Relaxed structures from a DFT study of the etch step (*Ge)2GeBr2 + Br(g) → (*Ge)GeBr3 + *Ge• (Br• breaking the Ge-Ge back bond; once the site has reacted with 1 Br2) on Ge(100)-(2×1), with one Br on each dimer atom

They can include metastable forms and reference structures, such as a clean host or a free molecule. Learned potentials proposed many of the starting structures, and made any amorphous part.

A slab (Br10Ge56H16), relaxed in r2SCAN+rVV10 with the first 32 atoms held:
82
Lattice="11.3135 0 0 0 11.3135 0 0 0 25" pbc="T T F"
H 3.677 0.849 6.007
H 9.331 0.846 6
H 4.808 1.98 6.007
H 10.467 1.982 6
H 0.846 3.674 6
H 6.505 3.677 6.007
H 1.982 4.811 6
H 7.637 4.808 6.007
H 3.674 6.503 6
H 9.334 6.505 6.007
H 4.811 7.639 6
H 10.465 7.637 6.007
H 0.849 9.334 6.007
H 6.503 9.331 6
H 1.98 10.465 6.007
H 7.639 10.467 6
Ge 2.828 0 6.937
Ge 8.485 0 6.937
Ge 0 2.828 6.937
Ge 5.657 2.828 6.937
Ge 2.828 5.657 6.937
Ge 8.485 5.657 6.937
Ge 0 8.485 6.937
Ge 5.657 8.485 6.937
Ge 1.414 1.414 8.352
Ge 7.071 1.414 8.352
Ge 4.243 4.243 8.352
Ge 9.899 4.243 8.352
Ge 1.414 7.071 8.352
Ge 7.071 7.071 8.352
Ge 4.243 9.899 8.352
Ge 9.899 9.899 8.352
Ge 2.83 2.837 9.743
Ge 11.311 5.649 9.743
Ge 11.291 0.021 9.755
Ge 8.497 2.805 9.756
Ge 5.645 5.68 9.757
Ge 2.85 8.464 9.754
Ge 8.468 8.511 9.779
Ge 5.674 11.286 9.778
Ge 4.234 1.405 11.12
Ge 7.073 4.243 11.097
Ge 9.907 7.079 11.122
Ge 1.414 9.898 11.079
Ge 9.882 1.406 11.239
Ge 1.414 4.243 11.164
Ge 4.259 7.081 11.238
Ge 7.071 9.899 11.291
Ge 5.608 2.887 12.479
Ge 8.537 5.595 12.485
Ge 11.308 8.533 12.485
Ge 2.833 11.264 12.483
Ge 0.073 2.786 12.614
Ge 2.754 5.701 12.612
Ge 8.445 0.065 12.756
Ge 5.696 8.42 12.756
Ge 4.083 4.151 13.926
Ge 10.062 4.333 13.939
Ge 1.415 1.264 13.998
Ge 1.411 7.219 14.004
Ge 9.896 9.83 14.036
Ge 4.244 9.97 14.037
Ge 6.967 1.636 14.062
Ge 7.171 6.849 14.062
Ge 5.125 0.58 15.298
Ge 3.226 2.25 15.257
Ge 10.911 6.241 15.268
Ge 9.011 7.909 15.295
Ge 2.357 9.088 15.309
Ge 0.469 10.713 15.309
Ge 8.5 3.159 15.354
Ge 5.637 5.324 15.352
Br 9.404 1.535 16.673
Br 4.72 6.942 16.668
Br 5.64 3.532 16.968
Br 8.495 4.95 16.97
Br 2.257 2.607 17.326
Br 5.739 0.007 17.447
Br 0.538 5.935 17.359
Br 8.391 8.487 17.441
Br 2.808 9.082 17.6
Br 0.022 10.723 17.6

A slab (Br10Ge56H16), relaxed in r2SCAN+rVV10 with the first 32 atoms held:
82
Lattice="11.3135 0 0 0 11.3135 0 0 0 25" pbc="T T F"
H 3.677 0.849 6.007
H 9.331 0.846 6
H 4.808 1.98 6.007
H 10.467 1.982 6
H 0.846 3.674 6
H 6.505 3.677 6.007
H 1.982 4.811 6
H 7.637 4.808 6.007
H 3.674 6.503 6
H 9.334 6.505 6.007
H 4.811 7.639 6
H 10.465 7.637 6.007
H 0.849 9.334 6.007
H 6.503 9.331 6
H 1.98 10.465 6.007
H 7.639 10.467 6
Ge 2.828 0 6.937
Ge 8.485 0 6.937
Ge 0 2.828 6.937
Ge 5.657 2.828 6.937
Ge 2.828 5.657 6.937
Ge 8.485 5.657 6.937
Ge 0 8.485 6.937
Ge 5.657 8.485 6.937
Ge 1.414 1.414 8.352
Ge 7.071 1.414 8.352
Ge 4.243 4.243 8.352
Ge 9.899 4.243 8.352
Ge 1.414 7.071 8.352
Ge 7.071 7.071 8.352
Ge 4.243 9.899 8.352
Ge 9.899 9.899 8.352
Ge 5.665 0.002 9.743
Ge 8.477 8.483 9.743
Ge 11.292 0.022 9.755
Ge 2.802 2.846 9.778
Ge 8.509 2.816 9.757
Ge 0.027 5.639 9.778
Ge 5.633 5.669 9.757
Ge 2.849 8.463 9.755
Ge 4.234 1.406 11.121
Ge 7.071 4.243 11.097
Ge 9.909 7.079 11.121
Ge 1.415 9.899 11.08
Ge 9.908 1.431 11.239
Ge 4.234 7.054 11.239
Ge 7.071 9.9 11.164
Ge 1.415 4.243 11.291
Ge 2.781 0.004 12.485
Ge 5.715 2.78 12.482
Ge 8.428 5.705 12.481
Ge 0.048 8.48 12.485
Ge 5.615 8.558 12.613
Ge 8.528 11.241 12.613
Ge 11.249 2.867 12.756
Ge 2.894 5.617 12.756
Ge 6.979 1.255 13.931
Ge 7.164 7.229 13.93
Ge 1.486 1.418 14.036
Ge 1.345 7.068 14.037
Ge 4.095 9.901 14.003
Ge 10.048 9.898 14.002
Ge 4.464 4.143 14.062
Ge 9.679 4.342 14.062
Ge 5.077 0.4 15.264
Ge 3.408 2.3 15.297
Ge 10.736 6.185 15.297
Ge 9.067 8.084 15.262
Ge 2.226 8.954 15.31
Ge 0.604 10.844 15.309
Ge 8.153 2.809 15.354
Ge 5.99 5.676 15.352
Br 9.771 1.893 16.672
Br 4.373 6.595 16.67
Br 6.36 2.817 16.969
Br 7.784 5.666 16.967
Br 8.737 9.039 17.343
Br 5.406 10.761 17.346
Br 2.831 2.921 17.442
Br 11.31 5.566 17.444
Br 2.23 8.504 17.602
Br 0.599 11.295 17.6

A slab (Br10Ge56H16), relaxed in r2SCAN+rVV10 with the first 32 atoms held:
82
Lattice="11.3135 0 0 0 11.3135 0 0 0 25" pbc="T T F"
H 3.68 0.85 6.01
H 9.33 0.85 6
H 4.81 1.98 6.01
H 10.47 1.98 6
H 0.85 3.67 6
H 6.51 3.68 6.01
H 1.98 4.81 6
H 7.64 4.81 6.01
H 3.67 6.5 6
H 9.33 6.51 6.01
H 4.81 7.64 6
H 10.46 7.64 6.01
H 0.85 9.33 6.01
H 6.5 9.33 6
H 1.98 10.46 6.01
H 7.64 10.47 6
Ge 2.83 0 6.94
Ge 8.49 0 6.94
Ge 0 2.83 6.94
Ge 5.66 2.83 6.94
Ge 2.83 5.66 6.94
Ge 8.49 5.66 6.94
Ge 0 8.49 6.94
Ge 5.66 8.49 6.94
Ge 1.41 1.41 8.35
Ge 7.07 1.41 8.35
Ge 4.24 4.24 8.35
Ge 9.9 4.24 8.35
Ge 1.41 7.07 8.35
Ge 7.07 7.07 8.35
Ge 4.24 9.9 8.35
Ge 9.9 9.9 8.35
Ge 5.655 0.001 9.744
Ge 8.514 2.801 9.745
Ge 0.023 5.627 9.747
Ge 11.288 0.023 9.766
Ge 2.833 2.834 9.784
Ge 5.624 5.673 9.761
Ge 2.833 8.475 9.752
Ge 8.47 8.494 9.756
Ge 7.071 4.219 11.071
Ge 9.907 7.046 11.09
Ge 1.414 9.91 11.104
Ge 4.272 1.407 11.167
Ge 1.407 4.237 11.236
Ge 4.212 7.074 11.233
Ge 7.05 9.92 11.183
Ge 9.909 1.44 11.254
Ge 8.463 5.625 12.444
Ge 2.784 0.027 12.52
Ge 5.785 2.784 12.543
Ge 0.022 8.449 12.457
Ge 5.597 8.56 12.623
Ge 8.461 11.307 12.641
Ge 11.302 2.877 12.733
Ge 2.804 5.655 12.703
Ge 7.155 7.133 13.82
Ge 4.308 4.121 13.939
Ge 9.953 9.848 13.9
Ge 4.141 9.973 14.035
Ge 1.44 1.4 14.099
Ge 9.802 4.359 14.065
Ge 1.347 7.142 14.077
Ge 7.139 1.419 14.156
Ge 5.772 5.655 15.126
Ge 8.945 8.048 15.189
Ge 0.445 10.772 15.229
Ge 5.145 0.484 15.311
Ge 3.402 2.304 15.297
Ge 10.718 6.282 15.308
Ge 2.244 9.058 15.327
Ge 8.735 2.738 15.654
Br 11.063 2.734 16.444
Br 4.443 6.82 16.578
Br 7.25 4.729 16.754
Br 8.03 8.546 17.246
Br 10.92 10.814 17.376
Br 3.106 3.026 17.472
Br 5.201 11.052 17.49
Br 11.124 6.053 17.566
Br 2.36 8.839 17.644
Br 8.053 1.672 17.66

A slab (Br11Ge56H16), relaxed in r2SCAN+rVV10 with the first 32 atoms held:
83
Lattice="11.3135 0 0 0 11.3135 0 0 0 27.5" pbc="T T F"
H 3.68 0.85 6.01
H 9.33 0.85 6
H 4.81 1.98 6.01
H 10.47 1.98 6
H 0.85 3.67 6
H 6.51 3.68 6.01
H 1.98 4.81 6
H 7.64 4.81 6.01
H 3.67 6.5 6
H 9.33 6.51 6.01
H 4.81 7.64 6
H 10.46 7.64 6.01
H 0.85 9.33 6.01
H 6.5 9.33 6
H 1.98 10.46 6.01
H 7.64 10.47 6
Ge 2.83 0 6.94
Ge 8.49 0 6.94
Ge 0 2.83 6.94
Ge 5.66 2.83 6.94
Ge 2.83 5.66 6.94
Ge 8.49 5.66 6.94
Ge 0 8.49 6.94
Ge 5.66 8.49 6.94
Ge 1.41 1.41 8.35
Ge 7.07 1.41 8.35
Ge 4.24 4.24 8.35
Ge 9.9 4.24 8.35
Ge 1.41 7.07 8.35
Ge 7.07 7.07 8.35
Ge 4.24 9.9 8.35
Ge 9.9 9.9 8.35
Ge 11.291 0.02 9.768
Ge 2.817 2.834 9.763
Ge 8.51 2.8 9.751
Ge 0.02 5.636 9.763
Ge 5.625 5.685 9.755
Ge 2.834 8.476 9.765
Ge 8.475 8.494 9.763
Ge 5.674 11.291 9.764
Ge 4.24 1.394 11.116
Ge 7.073 4.241 11.057
Ge 9.921 7.074 11.115
Ge 1.407 9.907 11.116
Ge 1.422 4.24 11.231
Ge 4.229 7.084 11.242
Ge 7.072 9.892 11.232
Ge 9.895 1.418 11.251
Ge 2.806 0.009 12.52
Ge 5.691 2.832 12.455
Ge 8.484 5.623 12.454
Ge 11.305 8.508 12.52
Ge 0.004 2.839 12.714
Ge 2.819 5.66 12.701
Ge 5.653 8.494 12.702
Ge 8.473 11.312 12.715
Ge 7.144 6.987 13.949
Ge 6.996 1.474 14.026
Ge 4.324 4.17 13.95
Ge 9.845 4.321 14.024
Ge 1.354 7.132 14.031
Ge 4.183 9.961 14.032
Ge 1.435 1.361 14.08
Ge 9.952 9.879 14.08
Ge 5.059 0.571 15.318
Ge 3.325 2.37 15.252
Ge 6.038 5.276 15.304
Ge 10.744 6.258 15.319
Ge 8.943 7.99 15.252
Ge 2.316 8.999 15.334
Ge 0.551 10.764 15.358
Ge 8.734 2.588 15.642
Br 8.454 0.437 16.63
Br 10.884 2.869 16.633
Br 4.812 6.514 16.811
Br 7.328 3.996 17.139
Br 2.952 3.082 17.412
Br 8.236 8.364 17.415
Br 5.198 0.016 17.539
Br 11.295 6.12 17.541
Br 2.657 8.656 17.588
Br 0.279 11.044 17.624
Br 8.416 2.931 19.372

A slab (Br11Ge56H16, net moment 1 μB), relaxed in r2SCAN+rVV10 with the first 32 atoms held:
83
Lattice="11.3135 0 0 0 11.3135 0 0 0 27.5" pbc="T T F"
H 3.68 0.85 6.01
H 9.33 0.85 6
H 4.81 1.98 6.01
H 10.47 1.98 6
H 0.85 3.67 6
H 6.51 3.68 6.01
H 1.98 4.81 6
H 7.64 4.81 6.01
H 3.67 6.5 6
H 9.33 6.51 6.01
H 4.81 7.64 6
H 10.46 7.64 6.01
H 0.85 9.33 6.01
H 6.5 9.33 6
H 1.98 10.46 6.01
H 7.64 10.47 6
Ge 2.83 0 6.94
Ge 8.49 0 6.94
Ge 0 2.83 6.94
Ge 5.66 2.83 6.94
Ge 2.83 5.66 6.94
Ge 8.49 5.66 6.94
Ge 0 8.49 6.94
Ge 5.66 8.49 6.94
Ge 1.41 1.41 8.35
Ge 7.07 1.41 8.35
Ge 4.24 4.24 8.35
Ge 9.9 4.24 8.35
Ge 1.41 7.07 8.35
Ge 7.07 7.07 8.35
Ge 4.24 9.9 8.35
Ge 9.9 9.9 8.35
Ge 8.514 2.801 9.747
Ge 0.023 5.627 9.748
Ge 5.656 11.312 9.745
Ge 11.286 0.024 9.765
Ge 2.832 2.833 9.781
Ge 5.626 5.672 9.76
Ge 2.833 8.475 9.754
Ge 8.468 8.496 9.756
Ge 7.07 4.221 11.074
Ge 9.906 7.049 11.089
Ge 1.413 9.913 11.103
Ge 4.269 1.405 11.161
Ge 1.41 4.237 11.235
Ge 4.217 7.073 11.232
Ge 7.052 9.92 11.189
Ge 9.908 1.438 11.255
Ge 8.466 5.629 12.446
Ge 2.781 0.029 12.52
Ge 5.777 2.782 12.536
Ge 0.015 8.457 12.457
Ge 8.46 -0.001 12.65
Ge 5.603 8.554 12.628
Ge 11.307 2.873 12.73
Ge 2.814 5.649 12.701
Ge 7.149 7.12 13.835
Ge 4.309 4.111 13.947
Ge 9.95 9.852 13.915
Ge 4.143 9.974 14.027
Ge 1.439 1.4 14.104
Ge 9.801 4.344 14.057
Ge 1.363 7.149 14.057
Ge 7.133 1.434 14.155
Ge 5.797 5.615 15.144
Ge 8.939 8.048 15.201
Ge 0.446 10.776 15.242
Ge 5.146 0.481 15.31
Ge 3.399 2.297 15.307
Ge 10.717 6.287 15.266
Ge 2.248 9.061 15.324
Ge 8.719 2.751 15.675
Br 11.039 2.764 16.468
Br 4.471 6.793 16.59
Br 7.305 4.744 16.784
Br 8.099 8.501 17.295
Br 10.964 10.842 17.4
Br 3.101 3.003 17.483
Br 11.27 6.118 17.535
Br 5.187 11.003 17.472
Br 8.014 1.579 17.598
Br 2.367 8.808 17.636
Br 9.557 4.77 19.424

A slab (Br11Ge56H16, net moment 1 μB), relaxed in r2SCAN+rVV10 with the first 32 atoms held:
83
Lattice="11.3135 0 0 0 11.3135 0 0 0 27.5" pbc="T T F"
H 3.68 0.85 6.01
H 9.33 0.85 6
H 4.81 1.98 6.01
H 10.47 1.98 6
H 0.85 3.67 6
H 6.51 3.68 6.01
H 1.98 4.81 6
H 7.64 4.81 6.01
H 3.67 6.5 6
H 9.33 6.51 6.01
H 4.81 7.64 6
H 10.46 7.64 6.01
H 0.85 9.33 6.01
H 6.5 9.33 6
H 1.98 10.46 6.01
H 7.64 10.47 6
Ge 2.83 0 6.94
Ge 8.49 0 6.94
Ge 0 2.83 6.94
Ge 5.66 2.83 6.94
Ge 2.83 5.66 6.94
Ge 8.49 5.66 6.94
Ge 0 8.49 6.94
Ge 5.66 8.49 6.94
Ge 1.41 1.41 8.35
Ge 7.07 1.41 8.35
Ge 4.24 4.24 8.35
Ge 9.9 4.24 8.35
Ge 1.41 7.07 8.35
Ge 7.07 7.07 8.35
Ge 4.24 9.9 8.35
Ge 9.9 9.9 8.35
Ge 5.657 0 9.744
Ge 8.514 2.801 9.746
Ge 0.021 5.628 9.749
Ge 11.287 0.024 9.765
Ge 2.831 2.835 9.782
Ge 5.625 5.673 9.76
Ge 2.832 8.476 9.752
Ge 8.472 8.493 9.757
Ge 7.072 4.222 11.071
Ge 9.907 7.045 11.097
Ge 1.41 9.91 11.103
Ge 4.271 1.407 11.162
Ge 1.404 4.236 11.236
Ge 4.212 7.073 11.231
Ge 7.054 9.921 11.182
Ge 9.909 1.439 11.255
Ge 2.776 0.032 12.513
Ge 5.783 2.785 12.535
Ge 8.461 5.624 12.453
Ge 0.024 8.451 12.464
Ge 5.603 8.558 12.618
Ge 8.467 11.305 12.644
Ge 11.299 2.876 12.737
Ge 2.804 5.652 12.697
Ge 7.155 7.137 13.829
Ge 4.304 4.118 13.931
Ge 9.955 9.845 13.914
Ge 4.155 9.99 14.017
Ge 1.443 1.405 14.104
Ge 7.137 1.422 14.144
Ge 9.801 4.358 14.074
Ge 1.35 7.132 14.077
Ge 5.757 5.657 15.116
Ge 8.944 8.046 15.209
Ge 0.456 10.772 15.236
Ge 5.152 0.494 15.306
Ge 3.406 2.306 15.299
Ge 10.721 6.279 15.315
Ge 2.27 9.055 15.306
Ge 8.72 2.737 15.653
Br 11.052 2.714 16.443
Br 4.411 6.796 16.571
Br 7.217 4.714 16.753
Br 8.022 8.517 17.265
Br 10.931 10.8 17.39
Br 3.111 3.013 17.475
Br 5.19 11 17.457
Br 8.039 1.652 17.645
Br 11.152 6.045 17.566
Br 2.317 8.86 17.687
Br 4.207 8.492 19.758

A slab (Br10Ge56H16), relaxed in r2SCAN+rVV10 with the first 32 atoms held:
82
Lattice="11.3135 0 0 0 11.3135 0 0 0 27.5" pbc="T T F"
H 3.68 0.85 6.01
H 9.33 0.85 6
H 4.81 1.98 6.01
H 10.47 1.98 6
H 0.85 3.67 6
H 6.51 3.68 6.01
H 1.98 4.81 6
H 7.64 4.81 6.01
H 3.67 6.5 6
H 9.33 6.51 6.01
H 4.81 7.64 6
H 10.46 7.64 6.01
H 0.85 9.33 6.01
H 6.5 9.33 6
H 1.98 10.46 6.01
H 7.64 10.47 6
Ge 2.83 0 6.94
Ge 8.49 0 6.94
Ge 0 2.83 6.94
Ge 5.66 2.83 6.94
Ge 2.83 5.66 6.94
Ge 8.49 5.66 6.94
Ge 0 8.49 6.94
Ge 5.66 8.49 6.94
Ge 1.41 1.41 8.35
Ge 7.07 1.41 8.35
Ge 4.24 4.24 8.35
Ge 9.9 4.24 8.35
Ge 1.41 7.07 8.35
Ge 7.07 7.07 8.35
Ge 4.24 9.9 8.35
Ge 9.9 9.9 8.35
Ge 5.655 0.001 9.744
Ge 8.514 2.801 9.745
Ge 0.023 5.627 9.747
Ge 11.288 0.023 9.766
Ge 2.833 2.834 9.784
Ge 5.624 5.673 9.761
Ge 2.833 8.475 9.752
Ge 8.47 8.494 9.756
Ge 7.071 4.219 11.071
Ge 9.907 7.046 11.09
Ge 1.414 9.91 11.104
Ge 4.272 1.407 11.167
Ge 1.407 4.237 11.236
Ge 4.212 7.074 11.234
Ge 7.05 9.92 11.183
Ge 9.909 1.44 11.254
Ge 8.463 5.625 12.444
Ge 2.784 0.027 12.52
Ge 5.785 2.784 12.543
Ge 0.022 8.448 12.457
Ge 5.597 8.56 12.623
Ge 8.461 11.307 12.641
Ge 11.301 2.877 12.733
Ge 2.804 5.655 12.703
Ge 7.155 7.133 13.82
Ge 4.308 4.121 13.939
Ge 9.953 9.848 13.899
Ge 4.141 9.973 14.035
Ge 1.44 1.4 14.099
Ge 9.802 4.36 14.066
Ge 1.347 7.142 14.077
Ge 7.14 1.419 14.156
Ge 5.771 5.655 15.126
Ge 8.945 8.048 15.19
Ge 0.445 10.772 15.228
Ge 5.145 0.485 15.311
Ge 3.402 2.304 15.297
Ge 10.718 6.282 15.308
Ge 2.244 9.058 15.327
Ge 8.736 2.738 15.654
Br 11.064 2.734 16.443
Br 4.442 6.821 16.578
Br 7.248 4.729 16.754
Br 8.03 8.546 17.246
Br 10.919 10.814 17.375
Br 3.107 3.026 17.472
Br 5.202 11.053 17.49
Br 11.124 6.052 17.566
Br 2.36 8.84 17.644
Br 8.054 1.674 17.662

A slab (Br11Ge56H16, net moment 1 μB), relaxed in r2SCAN+rVV10 with the first 32 atoms held:
83
Lattice="11.3135 0 0 0 11.3135 0 0 0 27.5" pbc="T T F"
H 3.68 0.85 6.01
H 9.33 0.85 6
H 4.81 1.98 6.01
H 10.47 1.98 6
H 0.85 3.67 6
H 6.51 3.68 6.01
H 1.98 4.81 6
H 7.64 4.81 6.01
H 3.67 6.5 6
H 9.33 6.51 6.01
H 4.81 7.64 6
H 10.46 7.64 6.01
H 0.85 9.33 6.01
H 6.5 9.33 6
H 1.98 10.46 6.01
H 7.64 10.47 6
Ge 2.83 0 6.94
Ge 8.49 0 6.94
Ge 0 2.83 6.94
Ge 5.66 2.83 6.94
Ge 2.83 5.66 6.94
Ge 8.49 5.66 6.94
Ge 0 8.49 6.94
Ge 5.66 8.49 6.94
Ge 1.41 1.41 8.35
Ge 7.07 1.41 8.35
Ge 4.24 4.24 8.35
Ge 9.9 4.24 8.35
Ge 1.41 7.07 8.35
Ge 7.07 7.07 8.35
Ge 4.24 9.9 8.35
Ge 9.9 9.9 8.35
Ge 5.669 0.002 9.776
Ge 11.286 0.025 9.764
Ge 2.818 2.833 9.757
Ge 8.512 2.799 9.757
Ge 11.31 5.637 9.751
Ge 5.636 5.676 9.75
Ge 2.846 8.468 9.754
Ge 8.477 8.485 9.753
Ge 7.1 4.265 11.077
Ge 9.898 7.064 11.129
Ge 1.421 9.912 11.087
Ge 4.263 1.459 11.163
Ge 1.354 4.186 11.193
Ge 4.244 7.068 11.228
Ge 7.094 9.893 11.207
Ge 9.892 1.412 11.264
Ge 2.812 0.019 12.486
Ge 5.771 2.877 12.539
Ge 8.489 5.612 12.525
Ge 0.002 8.51 12.472
Ge 2.746 5.632 12.573
Ge 5.687 8.491 12.654
Ge 8.477 11.29 12.702
Ge 11.283 2.826 12.753
Ge 4.108 4.081 13.879
Ge 1.351 7.096 13.946
Ge 4.206 9.95 13.946
Ge 7.157 7.041 13.97
Ge 1.417 1.293 14.082
Ge 7.045 1.443 14.084
Ge 9.775 4.248 14.136
Ge 10.018 9.893 14.06
Ge 9.064 7.968 15.169
Ge 2.421 8.887 15.198
Ge 5.101 0.482 15.279
Ge 3.311 2.232 15.271
Ge 10.816 6.185 15.262
Ge 0.655 10.646 15.365
Ge 8.699 2.485 15.645
Br 4.625 5.692 15.609
Br 8.613 0.189 16.54
Br 10.807 2.764 16.808
Ge 7.029 5.872 17.028
Br 3.141 8.27 17.307
Br 2.968 2.976 17.425
Br 7.145 3.247 17.371
Br 8.438 8.356 17.435
Br 0.1 6.115 17.495
Br 5.263 11.229 17.509
Br 0.544 10.81 17.664
Br 5.863 6.153 19.039

A slab (Br11Ge56H16, net moment 1 μB), relaxed in r2SCAN+rVV10 with the first 32 atoms held:
83
Lattice="11.3135 0 0 0 11.3135 0 0 0 27.5" pbc="T T F"
H 3.68 0.85 6.01
H 9.33 0.85 6
H 4.81 1.98 6.01
H 10.47 1.98 6
H 0.85 3.67 6
H 6.51 3.68 6.01
H 1.98 4.81 6
H 7.64 4.81 6.01
H 3.67 6.5 6
H 9.33 6.51 6.01
H 4.81 7.64 6
H 10.46 7.64 6.01
H 0.85 9.33 6.01
H 6.5 9.33 6
H 1.98 10.46 6.01
H 7.64 10.47 6
Ge 2.83 0 6.94
Ge 8.49 0 6.94
Ge 0 2.83 6.94
Ge 5.66 2.83 6.94
Ge 2.83 5.66 6.94
Ge 8.49 5.66 6.94
Ge 0 8.49 6.94
Ge 5.66 8.49 6.94
Ge 1.41 1.41 8.35
Ge 7.07 1.41 8.35
Ge 4.24 4.24 8.35
Ge 9.9 4.24 8.35
Ge 1.41 7.07 8.35
Ge 7.07 7.07 8.35
Ge 4.24 9.9 8.35
Ge 9.9 9.9 8.35
Ge 5.666 0.011 9.749
Ge 2.82 2.837 9.745
Ge 11.292 0.014 9.76
Ge 8.505 2.798 9.765
Ge 11.311 5.639 9.775
Ge 5.636 5.674 9.754
Ge 2.85 8.454 9.758
Ge 8.475 8.501 9.753
Ge 4.23 1.42 11.123
Ge 7.037 4.209 11.093
Ge 9.846 7.05 11.147
Ge 1.402 9.879 11.086
Ge 1.44 4.231 11.208
Ge 4.255 7.063 11.246
Ge 7.122 9.972 11.183
Ge 9.911 1.413 11.257
Ge 5.618 2.864 12.528
Ge 8.414 5.582 12.528
Ge 11.295 8.481 12.476
Ge 2.81 11.292 12.469
Ge 5.709 8.574 12.57
Ge 8.51 0.015 12.747
Ge 0.067 2.801 12.671
Ge 2.847 5.605 12.684
Ge 1.38 7.107 13.941
Ge 7.181 7.194 13.94
Ge 4.233 9.958 13.946
Ge 6.968 1.496 14.03
Ge 9.941 4.309 13.957
Ge 1.475 1.294 14.055
Ge 4.298 4.205 14.109
Ge 10.019 9.85 14.078
Ge 2.434 8.901 15.193
Ge 5.13 0.487 15.292
Ge 3.341 2.262 15.288
Ge 8.467 2.96 15.321
Ge 10.858 6.177 15.259
Ge 9.074 7.96 15.304
Ge 0.659 10.653 15.343
Br 5.477 6.625 15.483
Br 9.616 1.463 16.632
Br 7.842 4.569 16.924
Br 3.018 8.219 17.311
Br 2.463 2.55 17.429
Br 0.156 5.588 17.395
Br 5.7 11.106 17.407
Br 8.424 8.372 17.466
Br 0.406 10.64 17.653
Ge 5.484 3.324 18.088
Br 4.764 5.428 18.938
Br 6.475 2.443 20.037

A slab (Br11Ge56H16, net moment 1 μB), relaxed in r2SCAN+rVV10 with the first 32 atoms held:
83
Lattice="11.3135 0 0 0 11.3135 0 0 0 27.5" pbc="T T F"
H 3.68 0.85 6.01
H 9.33 0.85 6
H 4.81 1.98 6.01
H 10.47 1.98 6
H 0.85 3.67 6
H 6.51 3.68 6.01
H 1.98 4.81 6
H 7.64 4.81 6.01
H 3.67 6.5 6
H 9.33 6.51 6.01
H 4.81 7.64 6
H 10.46 7.64 6.01
H 0.85 9.33 6.01
H 6.5 9.33 6
H 1.98 10.46 6.01
H 7.64 10.47 6
Ge 2.83 0 6.94
Ge 8.49 0 6.94
Ge 0 2.83 6.94
Ge 5.66 2.83 6.94
Ge 2.83 5.66 6.94
Ge 8.49 5.66 6.94
Ge 0 8.49 6.94
Ge 5.66 8.49 6.94
Ge 1.41 1.41 8.35
Ge 7.07 1.41 8.35
Ge 4.24 4.24 8.35
Ge 9.9 4.24 8.35
Ge 1.41 7.07 8.35
Ge 7.07 7.07 8.35
Ge 4.24 9.9 8.35
Ge 9.9 9.9 8.35
Ge 8.496 2.803 9.749
Ge 8.472 8.5 9.749
Ge 5.655 0.015 9.775
Ge 11.3 0.006 9.757
Ge 2.83 2.841 9.753
Ge 0.026 5.633 9.767
Ge 5.614 5.681 9.759
Ge 2.845 8.446 9.752
Ge 7.06 4.248 11.073
Ge 9.911 7.084 11.101
Ge 1.418 9.873 11.087
Ge 9.91 1.421 11.218
Ge 4.231 1.453 11.172
Ge 1.476 4.25 11.228
Ge 7.065 9.903 11.198
Ge 4.212 7.054 11.267
Ge 8.461 5.652 12.433
Ge 0.028 8.466 12.5
Ge 2.805 11.279 12.485
Ge 0.079 2.808 12.624
Ge 5.673 2.911 12.556
Ge 5.657 8.485 12.64
Ge 8.496 11.297 12.638
Ge 2.805 5.654 12.803
Ge 9.951 4.342 13.84
Ge 6.986 1.414 13.941
Ge 1.393 1.257 14.023
Ge 7.012 6.936 13.954
Ge 9.931 9.821 13.975
Ge 4.177 9.905 13.992
Ge 1.315 7.119 14.149
Ge 4.229 4.123 14.19
Ge 8.467 2.945 15.097
Ge 8.867 7.979 15.148
Ge 5.157 0.45 15.237
Ge 3.279 2.102 15.274
Ge 10.626 6.221 15.278
Ge 2.307 9.034 15.324
Ge 0.454 10.7 15.333
Br 7.48 4.659 16.343
Ge 4.603 5.189 16.439
Br 5.422 7.392 16.358
Br 9.629 1.833 16.711
Br 2.319 5.472 16.754
Br 8.433 8.634 17.319
Br 5.872 0.073 17.394
Br 2.597 2.028 17.482
Br 10.618 5.696 17.545
Br 2.802 8.901 17.582
Br 0.016 10.719 17.617
Br 5.079 4.469 18.599
